We ran RPA, on RPBE's structures on the (0001) hexagonal CuPt₃Y₂ surface (P6₃/mmc) and found that its CO adsorption energy E_ads calculated within the random-phase approximation (RPA) is -0.92 eV.